crystal; space group; system; method; remark; result
GaAlNP; No. 156; -; PBEsol; -; theoretical gap between filled and empty levels 0.000 eV
In3AsSb2; No. 8; neutral point defect V_Sb, under +2.25% of biaxial strain in the (001) plane, 30-atom cell; LDA; -; theoretical gap between filled and empty levels 0.000 eV
Cd2PI; R3m; -; LDA; -; theoretical gap between filled and empty levels 0.000 eV
ordered Mg0.4Zn0.6O; No. 160; point defect Mn_Zn (site 3 of 3), 11.1% Mn; PBE+U; -; theoretical gap between filled and empty levels 0.752 eV
GaAl2Sb3; No. 156; neutral point defect V_Sb (next to 3 Al and 1 Ga), 24-atom cell; PBE; -; theoretical gap between filled and empty levels 0.000 eV
tetragonal scheelite BiVO4; I41/a; Cl substituting for O, 12.5% Cl; PBE0; -; "theoretical gap between filled and empty levels 3.654 eV; net spin moment of the cell 1 μB"
B3PSb2; No. 156; neutral point defect V_P, under +1% of biaxial strain in the (0001) plane ({111} on the underlying cubic axes), 54-atom cell; PBEsol; doubtful: the moment doesn't fit the electron count, so bands are partly filled on this k-mesh; theoretical gap between filled and empty levels 0.000 eV
ordered In0.25Ga0.75Te0.5Se0.5; No. 156; point defect Sn_In, 25% Sn; SCAN; doubtful: the moment doesn't fit the electron count, so bands are partly filled on this k-mesh; theoretical gap between filled and empty levels 0.000 eV
CsAgO; I4/mmm; P substituting for O, 1 in 12; B3LYP; -; "theoretical gap between filled and empty levels 2.170 eV; net spin moment of the cell 1 μB; largest spin moment on one atom 0.328 μB"
Li2VAlO4; No. 10; point defect Sn_Al, 1 in 4; PBE; -; theoretical gap between filled and empty levels 0.000 eV
Al6Sb5As; No. 6; neutral point defect V_Sb (site 4 of 5), 24-atom cell; mBJ; -; theoretical gap between filled and empty levels 0.000 eV
ordered In0.8Al0.2P0.6Sb0.4; No. 8; -; r²SCAN; -; theoretical gap between filled and empty levels 0.017 eV